DFT results

* 4H-SiC, Nb_C, 4H polytype, Nb displaced from the quasi-cubic C site, q = +1: DFT-r2SCAN Nb–Si distance for the 3 nearest Si atoms among the neighbors of Nb and of its initial site 2.30 angstrom, longitudinal force constant between Nb and each of the 3 nearest Si atoms neighboring it or its starting site 15.7 eV/Å², distance r(Nb–C) to the nearest C (counting atoms neighbouring Nb or its initial position) 2.30 angstrom, Nb–C bond-stretching force constant (closest C atom among the neighbours of Nb and of its original site) 8.5 eV/Å², niobium–silicon separation for the 4th closest Si in the combined coordination environment of Nb and its unrelaxed site 2.66 angstrom, Nb–Si bond-stretching force constant (4th closest Si atom among the neighbours of Nb and of its original site) 5.2 eV/Å²
* dissociative electron attachment to gas-phase AgCl(C2H4) producing AgCl⁻ and C2H4: B2GP-PLYP-D3(BJ)//ωB97X-D3(BJ) (remark: not checked against measurements) thermochemical threshold Eth(0 K) -0.33 eV
* wurtzite GaN in P63mc, Co on Ga's site, charge 0, spin 2, about Cs symmetry, nucleus: Ga with 4 N at 1.94 to 1.95 Å, 3.18 Å from the atom with the most spin, mean of 2 alike, the higher in isotropic coupling's size of 2 such: DFT-HSE06 ⁶⁹Ga quadrupole coupling constant -2.30 MHz, η 0.88, Voronoi spin population of the atom 0.009 electrons, l = 0 projected spin population in the atom's PAW sphere 0.002 electrons, p contribution to the site's PAW-sphere spin magnetisation 0.005 electrons, Nd↑ − Nd↓ in the atom's PAW sphere 0.005 electrons
* freestanding (-111)-oriented monoclinic ZrO2 (P21/c) thin film with a thickness of 2 cation layers, exchange of one O for 2 F on both faces, 4 per face per 44 Å² cell: r2SCAN on r2SCAN+rVV10 geometries (remark: not checked against measurements; it may have no barrier to the lower form; only metastable) specific surface energy (mean of both faces, relative to the crystal and free HF and H2O at 0 K) -1.13 J/m^2, E − E_ref (ref.: bulk monoclinic P21/c with isolated HF and H2O at 0 K) -783.5 meV per cation, oxygen-to-fluorine substitution energy of the bare film per O replaced by 2 F (reactant HF, byproduct H2O, negative if favorable) -1.553 eV, magnitude of the vacuum potential step across the slab 0.06 eV
* *CH3C(O)2CHC(CH2)O → *CH3C(O)2CC(CH2)O + *H over Rh(211): rev-vdW-DF2 breaking C-H bond distance at the TS 1.57 angstrom, modulus of the imaginary harmonic frequency of the transition structure on a rigid slab 802 cm⁻¹, net adsorbate charge at the transition state from Bader analysis -1.34 e, ΔE_ZPE‡ for the forward reaction -0.17 eV
* vacant O site near the junction of Al2O3 with the (001) surface of Ge, 0.4 Å into the amorphous Al2O3 from interface 1, the upper (001) face of Ge against Al2O3, total charge +1, reaction: H in the O vacancy → the vacancy + H on a nearby anion: HISS (remark: one path at one site in one model; an end point may not be fully relaxed; may include a change elsewhere in the stack; more than one step, with one saddle converged; not checked against measurements) Ea,fwd 1.69 eV
* gaseous Rh(C2H4)⁺, cation of: (ethylene)rhodium: ωB97M-V//ωB97X-D3(BJ) 2S+1 (ground state) 3
* amorphous In-Ga-Zn oxide (In:Ga:Zn = 5:1:6), Zn atom (bonded to 4 O; 3.08 Å from the defect) at interstitial H (charge -1; as a hydroxyl; nearest metals Zn at 2.4 Å, In at 2.6 Å, In at 2.8 Å, In at 2.9 Å and In at 3.1 Å): HSE06 on r2SCAN geometries (remark: such values missed their lab check; a learned potential made the glass; metals trap two of the electrons, and in HSE06 such forms are almost never as stable as charge +1; includes a lasting rearrangement of the glass) C_Q(⁶⁷Zn) -14.6 MHz
* gaseous AlMe2(nPr), name: dimethyl(propyl)aluminium: ωB97M-V//ωB97X-D3(BJ) carbon 2p content of the orbital vacated by vertical electron removal 73 %, hydrogen 1s content of the orbital vacated by vertical electron removal 12 %, aluminum 3p content of the orbital vacated by vertical electron removal 9 %, rms radius of the hole orbital for vertical ionization 2.0 angstrom
* low-density amorphous InGaZnO4 (5.24 g/cm³), Zn atom (bonded to 4 O at 1.90 to 2.21 Å), quenched sample no. 1, free of defects: HSE06 on r2SCAN geometries (remark: such values missed their lab check; a learned potential made the glass; the sign means little, as η is near 1) C_Q(⁶⁷Zn) 26.4 MHz
* zinc-blende GaAs in F-43m, P migration by the interstitial mechanism, path: the lowest for long-range travel, charge +1: DFT-PBEsol (remark: a rival form or path lies close; the same calculation in r2SCAN missed its lab check) lowest eigenvalue of the saddle-point elastic dipole tensor relative to the orientation-averaged ground state (positive for lattice expansion) -6.2 eV, ΔP2 (ΔP1 ≤ ΔP2 ≤ ΔP3), principal values of the saddle-point elastic dipole minus the orientation-averaged ground-state dipole, positive = expansive 0.5 eV, largest principal value of the saddle-point elastic dipole tensor relative to the orientationally averaged ground-state dipole tensor (positive for lattice expansion) 4.4 eV
* polar orthorhombic (Pca21) Hf0.5Zr0.5O2 with Al on 6.25% of the cation sites and Ta on 6.25% of the cation sites, stress-free, one quasi-random Hf14Zr14Al2Ta2O64 cell, uniform polarization reversal with the polar and spacer layers swapping roles: r2SCAN+rVV10 (remark: this method missed its lab check; another path to the same state is lower; real films switch at far lower fields) theoretical intrinsic coercivity from the steepest slope of the polarization-reversal path, forward 11.0 MV/cm, backward intrinsic coercive field (maximum-slope estimate from the switching path) 9.1 MV/cm
* wurtzite BeO in P63mc, Si on Be's site, charge +2, no free-carrier scattering, 1e20 defects/cm³, 300 K, relaxation-time approximation: HSE06 (partly with r2SCAN force constants) + T-matrix and Boltzmann transport (remark: the same calculation in r2SCAN missed its lab check on dopants that give free carriers; the defect's scattering is probably a little low) upper cutoff frequency for 50% of the cumulative phonon thermal conductivity 7.3 THz, cutoff phonon mean free path for 50% accumulation of κ_lat 71 nm
* the gas-phase dissociative ionization e⁻ + SiHFI → SiFI⁺ + H + 2 e⁻: r2SCAN-D4//ωB97X-D3(BJ) (remark: not checked against measurements) thermochemical threshold Eth(0 K) 11.36 eV
* pristine Cu(110), recoil ejection of Cu from the surface, kick along the outward normal to the Cu atom, which has 7 Cu-Cu bonds to the surface and is outermost, 0.72 nm² cell at 0 K: PBEsol on r2SCAN geometries (remark: the same calculation in r2SCAN missed its lab check on differences between elements' cohesive energies) rigid dissociation energy for loss of neutral Cu (no atoms relaxed) 4.43 eV
* hydroxylated MgO(111), with 13.1 bridging OH per nm², band of the bend of OH bonded to three Mg (the lower in wavenumber of 2 such; 2 modes per cell) at the reacting site after the step O-H* + HfCl4 → O-HfCl3* + HCl, in-plane cell area of 0.9 nm²: DFT-PBEsol (remark: not checked against measurements; the product may have lower forms; less sure, as it couples to atoms that were held; rough, from few k-points) absolute IR intensity A per cell (E ∥ surface, both directions summed) 100 km/mol